| Compound | Symmetry | Functional | Remark | Result |
|---|---|---|---|---|
| orthorhombic Cs2SnP2 | Ibam | PBEsol | - | vt (polycrystal) 1.285 km/s; Debye temperature derived from elastic moduli 130.0 K |
| Hg5SSe3Te | Imm2 | PBEsol | doubtful: two programs disagree under PBEsol; metallic, and in good metals electrons carry most of the heat; the lattice part leaves out scattering by electrons, so may be too high | isotropic average of the lattice thermal conductivity tensor at 300 K 0.524 W m-1 K-1 |